## Al substituting for Ga near the interface of Al2O3 on GaN(0001), d = 6.1 Å from interface 1 into GaN, (0001) Ga-face of GaN abutting Al2O3, NN: 4 N
TASK results
remark: one site in one model; shallow levels aren't counted
stable charge state for E_F from E_V to E_C in GaN: 0.00 e